Computed values

Ruddlesden-Popper Cd2Rb3Cl7 was studied in r2SCAN+rVV10, where its average Bader volume of Rb equals 29.0 Å3, its average Bader volume of Cd equals 15.1 Å3 and its average Bader volume of Cl equals 32.4 Å3. BaPt(CN)4·4H2O in C2/c was studied in r2SCAN+rVV10, where its average Bader volume of Ba equals 24.0 Å3, its average Bader volume of Pt equals 18.1 Å3, its average Bader volume of C equals 10.6 Å3, its average Bader volume of O equals 17.1 Å3, its average Bader volume of N equals 20.6 Å3 and its average Bader volume of H equals 2.2 Å3. Within r²SCAN, Zn16PdHf2 in R3m is found to have an average Bader volume of Hf of 16.7 Å3, an average Bader volume of Pd of 18.3 Å3 and an average Bader volume of Zn of 14.1 Å3. Within r2SCAN+U, RhMnO4 in Cmmm is found to have an average Bader volume of Mn of 6.8 Å3, an average Bader volume of Rh of 10.4 Å3 and an average Bader volume of O of 10.5 Å3. Within r²SCAN, AlNiCoV in F-43m is found to have an average Bader volume of V of 9.9 Å3, an average Bader volume of Co of 15.8 Å3, an average Bader volume of Ni of 16.1 Å3 and an average Bader volume of Al of 6.1 Å3. RhMgSi3 in Imm2 was studied in r²SCAN, where its average Bader volume of Mg equals 6.4 Å3, its average Bader volume of Rh equals 23.4 Å3 and its average Bader volume of Si equals 16.3 Å3. Ca2Au3Ge2 in C2/m was studied in r²SCAN, where its average Bader volume of Ca equals 13.7 Å3, its average Bader volume of Au equals 24.8 Å3 and its average Bader volume of Ge equals 21.7 Å3. Within r²SCAN, Al3Mo2V4 in C2/m is found to have an average Bader volume of V of 13.0 Å3, an average Bader volume of Mo of 21.1 Å3 and an average Bader volume of Al of 12.2 Å3. SrZn5Ga7 in Imm2 was studied in r²SCAN, where its average Bader volume of Sr equals 18.3 Å3, its average Bader volume of Zn equals 15.8 Å3 and its average Bader volume of Ga equals 18.8 Å3. Within r²SCAN, La6Sn3N2 in I4/mmm is found to have an average Bader volume of La of 24.7 Å3, an average Bader volume of Sn of 49.0 Å3 and an average Bader volume of N of 17.4 Å3. Within r2SCAN+rVV10, VTe3 in Cmcm is found to have an average Bader volume of V of 11.1 Å3 and an average Bader volume of Te of 29.9 Å3. Within r²SCAN, Pt6PdNi2Ca3 in R-3m is found to have an average Bader volume of Ca of 13.0 Å3, an average Bader volume of Ni of 12.2 Å3, an average Bader volume of Pd of 19.4 Å3 and an average Bader volume of Pt of 21.3 Å3.